Simulation summary

With r2SCAN, we obtain for an H atom (neighbours Ga at 1.65 Å (which has 3 O), Zn at 1.76 Å (3 O); nearest O at 2.59 and 2.68 Å) at an O vacancy holding one H (charge 0; as H on metal; the missing O was bonded to 2 Ga and 1 Zn; nearest metals Zn at 1.7 Å, Ga at 1.9 Å, Ga at 1.9 Å, Ga at 3.1 Å and Zn at 3.3 Å) in non-crystalline In–Ga–Zn oxide with [In]:[Ga]:[Zn] = 1:2:1 (remark: a learned potential made the glass; it may ionize in a larger cell; this form is never the stable one in HSE06) a s-orbital spin population in the atom's PAW sphere of 0.034 electrons.

When Ge (Fd-3m) is measured, the defect level above the valence band is 0.09 eV (for Hg, acceptor). Calculations on a Hg substitutional in Ge (germanium) (ground-state configuration in each charge state) with DD-r2SCAN (remark: the spin is unsure) yield a (1−/0) defect level above the top of the valence band of 0.11 eV, a pressure coefficient of the (0/-1) charge transition level with respect to the valence band edge of 2 meV/GPa and a d(EC − ET)/dp, 0/-1 level of 46 meV/GPa.

Calculations on a Cl atom (bonded to Al, and to Ru of the surface; one of 2 alike) of intact adsorbed AlMeCl2 on Ru(0001)-(2×2) with 0.25 ML of O in hcp sites (adsorbate coverage of 0.99 per nm²) with r2SCAN on r2SCAN+rVV10 geometries yield a Cl Bader charge (ground state) of -0.72 e, a Cl Bader charge (core-hole state, incl. hole charge) of -0.08 e and a Bader electron gain ΔN of the adsorbate in response to core ionization (overestimates the transferred charge) of 0.37.

With PBEsol, we obtain for an ordered alloy with Pb on 1 of 16 Cu sites in Cu (copper) in Fm-3m (Cu15Pb (charge state 0, space group Im-3m)) an average lattice constant a (per host unit cell) of 3.651 Å.

With rev-vdW-DF2, we obtain for the bond-breaking step that turns adsorbed CH2NH2 into adsorbed CHNH2 plus hydrogen adatom on Si/Ti-terminated Ti5Si3(0001) (remark: this method missed its lab check; the program warned about an electronic state; the barrier may be too low, as DFT didn't follow the whole path) an ETS − EIS, with the adsorbed reactant as initial state of 0.97 eV.

With transition-state theory on RPBE//r2SCAN+rVV10, we obtain for the ligand transfer F* + AlH(CH3)2 → H* + AlF(CH3)2, which hands H to a top La atom (originally bonded to 9 F) on LaF3(0001) (1.33 nm² cell) (remark: r2SCAN+rVV10 missed its lab check on barriers; a higher saddle may lie on the way; a lower path may exist; other bonds change too; the barrier may be largely the molecule's release from another site; the products lie above the transition state; the saddle may be that of another motion) a log10 of the rate of passing over the activation barrier in s⁻¹ per available site, gas reactant at 1 Torr, 350 °C of -3.6, a lg(k/s⁻¹) at 150 °C, reactant already adsorbed of 0.3, a lg(k/s⁻¹) at 250 °C, reactant already adsorbed of 2.4 and a lg(k/s⁻¹) at 350 °C, reactant already adsorbed of 3.9.

With PBEsol ΔSCF on r2SCAN geometries, we obtain for Pd on the Mg site in MgO (magnesium oxide) (charge +2, atom: Mg with 6 O at 2.06 to 2.14 Å, 3.0 Å from the defect) (remark: such values missed their lab check, which had only other elements; the frozen core may make Mg's shifts 10 to 20% too large) a binding-energy shift of the Mg 2p photoemission peak from its position in the defect-free material of 0.75 eV.

Calculations on vacancy-assisted Ca migration in AlMo3 in Pm-3n (substituting for Mo, as a complex with a vacant Mo site) with RPBE on r2SCAN geometries (remark: not checked against measurements; an upper bound; activation energies built on it missed their lab check) yield a migration barrier Em (∥ [010]) of 4.28 eV, an Em (3D), upper bound of 4.58 eV and an energy of the highest solute–vacancy exchange transition state above the lowest-energy solute–vacancy pair of 2.50 eV.